[r²SCAN+rVV10] hexagonal wurtzite AlN(0001) slab between the O-terminated (101) surfaces of two RuO2 electrodes shorted together, 8 cation planes thick, rutile RuO2 strained to fit the film, single domain, polarized from bottom to top, with one N moved from the film's outermost layer into the electrode at the top interface, one per 50 Å², neutral cell, planes counted from the interface that the polarization points away from (remark: not checked against measurements; an electrode reconstructed): defect-induced band shift relative to the Fermi level in cation plane 1 = -0.04 eV, defect-induced band shift relative to the Fermi level in cation plane 2 = -0.09 eV, defect-induced band shift relative to the Fermi level in cation plane 3 = -0.15 eV, defect-induced band shift relative to the Fermi level in cation plane 4 = -0.21 eV, defect-induced band shift relative to the Fermi level in cation plane 5 = -0.26 eV, defect-induced band shift relative to the Fermi level in cation plane 6 = -0.33 eV
[r²SCAN+rVV10] polar o-phase (Pca21) Hf0.5Zr0.5O2 (111) layer between two grounded Ir (111) contacts, 6 cation planes thick, ordered alloy, fcc Ir strained to fit the film, abrupt single-domain model, polarization counted from cubic fluorite, polarized from bottom to top, with one O vacancy just above cation plane 4 from the bottom (by its place in the cubic fluorite), on a site that is threefold in the bulk, one per 45 Å², neutral cell, planes counted from the interface that the polarization points away from (remark: not checked against measurements; the defect may be spread over several sites): defect-induced band shift relative to the Fermi level in cation plane 1 = 0.02 eV, defect-induced band shift relative to the Fermi level in cation plane 2 = -0.02 eV, defect-induced band shift relative to the Fermi level in cation plane 3 = -0.29 eV, defect-induced band shift relative to the Fermi level in cation plane 4 = -0.34 eV, defect-induced band shift relative to the Fermi level in cation plane 5 = -0.31 eV, defect-induced band shift relative to the Fermi level in cation plane 6 = -0.09 eV
[r²SCAN+rVV10] MFM capacitor at 0 V (ferroelectric: Pca21 HfO2 (001), both electrodes: Si-terminated WSi2 (001)), 8 cation planes thick, tetragonal WSi2 strained to fit the film, abrupt single-domain model, polarization counted from cubic fluorite, polarized from bottom to top, with one O moved from the film's outermost layer into the electrode at the top interface, one per 52 Å², neutral cell, planes counted from the interface that the polarization points away from (remark: not checked against measurements): defect-induced band shift relative to the Fermi level in cation plane 1 = -0.14 eV, defect-induced band shift relative to the Fermi level in cation plane 2 = -0.27 eV, defect-induced band shift relative to the Fermi level in cation plane 3 = -0.38 eV, defect-induced band shift relative to the Fermi level in cation plane 4 = -0.50 eV, defect-induced band shift relative to the Fermi level in cation plane 5 = -0.59 eV, defect-induced band shift relative to the Fermi level in cation plane 6 = -0.69 eV
[r²SCAN+rVV10] a shorted capacitor of wurtzite Al0.67Sc0.33N (0001) between Ti-ended TiN(111) electrodes, 8 cation planes thick, ordered alloy with zigzag chains of the rarer cation, rock-salt TiN strained to fit the film, abrupt single-domain model, polarized from bottom to top, with one N vacancy in the layer of cation plane 4 from the bottom, one per 55 Å², neutral cell, planes counted from the interface that the polarization points away from (remark: not checked against measurements; the electrode is strained by up to 5.6%): defect-induced band shift relative to the Fermi level in cation plane 1 = -0.11 eV, defect-induced band shift relative to the Fermi level in cation plane 2 = -0.38 eV, defect-induced band shift relative to the Fermi level in cation plane 3 = -0.56 eV, defect-induced band shift relative to the Fermi level in cation plane 4 = -0.89 eV, defect-induced band shift relative to the Fermi level in cation plane 5 = -0.60 eV, defect-induced band shift relative to the Fermi level in cation plane 6 = -0.43 eV
[r²SCAN+rVV10] a shorted capacitor of polar (Pca21) Hf0.5Zr0.5O2 (001) between Ti-ended TiC(111) electrodes, 8 cation planes thick, ordered alloy, rock-salt TiC strained to fit the film, abrupt single-domain model, polarization counted from cubic fluorite, polarized from bottom to top, with one O moved from the film's outermost layer into the electrode at the bottom interface, one per 79 Å², neutral cell, planes counted from the interface that the polarization points away from (remark: not checked against measurements; an electrode reconstructed; the defect may be spread over several sites; the film became distorted at an interface): defect-induced band shift relative to the Fermi level in cation plane 1 = 0.27 eV, defect-induced band shift relative to the Fermi level in cation plane 2 = 0.19 eV, defect-induced band shift relative to the Fermi level in cation plane 3 = 0.23 eV, defect-induced band shift relative to the Fermi level in cation plane 4 = 0.18 eV, defect-induced band shift relative to the Fermi level in cation plane 5 = 0.13 eV, defect-induced band shift relative to the Fermi level in cation plane 6 = 0.07 eV
[r²SCAN+rVV10] (001)-oriented polar orthorhombic Hf0.5Zr0.5O2 (space group Pca2_1) between short-circuited (110)-oriented molybdenum electrodes, N = 8 cation planes, ordered solid solution, bcc Mo coherently strained to the film, abrupt single-domain slab, polarization measured from cubic Fm-3m fluorite, P along bottom→top, one O atom inserted between cation planes 4 and 5 from the bottom, one O per 79 Å² in-plane, neutral cell, planes indexed from the interface the polarization points away from (remark: not checked against measurements): defect-induced band shift relative to the Fermi level in cation plane 1 = 0.00 eV, defect-induced band shift relative to the Fermi level in cation plane 2 = -0.02 eV, defect-induced band shift relative to the Fermi level in cation plane 3 = -0.06 eV, defect-induced band shift relative to the Fermi level in cation plane 4 = -0.10 eV, defect-induced band shift relative to the Fermi level in cation plane 5 = -0.11 eV, defect-induced band shift relative to the Fermi level in cation plane 6 = -0.04 eV